DFT results

crystal & space group & functional & result \\
\hline
NpBr3Cl & Pmma & r²SCAN+rVV10 & volume 33.1 Å³/atom \\
BaNi & P63/mmc & r²SCAN+rVV10 & log moment slope with log volume 1.24; hydrostatic bulk modulus 20.9 GPa \\
monoclinic HfIr₂Sb₂Zr & Pm, No. 6 & HSE & theoretical band gap 2.03 eV \\
trigonal BO₅SiY & P3₁, No. 144 & r²SCAN & bulk over shear modulus 2.00; longitudinal sound speed 8.28 km/s; transverse sound speed 4.54 km/s; mean sound speed 5.06 km/s; Debye temperature 689 K; minimum lattice thermal conductivity 2.0 W/(m K) \\
monoclinic AgCaF₆Ni & C2/c, No. 15 & r²SCAN+U & effective density of valence states at 300 K 1.1e+20 per cm³; distance to the next valence band of its spin 0.13 eV; distance to the valence top of the other spin 0.49 eV \\
MgRh6B5 & C2/m & r²SCAN & permittivity at 633 nm (ε1) 6.8; permittivity at 633 nm (ε2) 18 \\
MgAg6Ge & P4/mmm & r²SCAN & interband ε2 (0.5 eV) 60; interband ε2 (0.75 eV) 53; interband ε2 (1 eV) 45; interband ε2 (1.25 eV) 27; interband ε2 (1.5 eV) 24; interband ε2 (2 eV) 9.3 \\
cubic BaBi₁₂Ni₄ & Im3̄, No. 204 & r²SCAN+rVV10 & interband ε2 (3 eV) 17; interband ε2 (5 eV) 5.1 \\
orthorhombic MgNi₅P₃ & Cmcm, No. 63 & r²SCAN & electrons per atom (filled shells, Ni 3d) 8.9; band centre from the Fermi level (filled shells, Ni 3d) -2.60 eV; electrons per atom (filled shells, P 3p) 4.0; band centre from the Fermi level (filled shells, P 3p) -5.28 eV \\
rhombohedral Gd₂H₄Te & R3̄m, No. 166 & r²SCAN & field gradient Vzz (Gd) 5.48 ×10²¹ V/m²; field gradient's asymmetry (Gd) 0.02; quadrupole coupling size (Gd) 168 MHz; highest NQR line (Gd) 84.2 MHz; field gradient Vzz (Te) 9.72 ×10²¹ V/m²; field gradient's asymmetry (Te) 0.01 \\
tetragonal F₈LaNa₂Sr & I4̄m2, No. 119 & r²SCAN & states at the Fermi level 0.73 per eV per atom \\
hexagonal BGaLaNi₃ & P6/mmm, No. 191 & r²SCAN & interband ε2 (3 eV) 11; interband ε2 (5 eV) 9.4 \\